DFT results

Calculations on a surface Ta atom (bonded to 5 N, and to Cl of the adsorbate; 0.7 Å below the adsorbate-free surface's top heavy atom) beside intact adsorbed SiMe3Cl on bare cubic TaN(100), distorted (coverage 0.65 per nm²) with RPBE ΔSCF on r2SCAN+rVV10 geometries (remark: its lab check passed, but had no case like this; the thin slab distorts; the surface is metastable, as it has a lower form; the slab is probably too thin, so it may be 0.4 eV off; at best metastable, as a reacted form is lower) yield a XPS chemical shift of Ta 4f7/2 from the substrate component of -0.08 eV.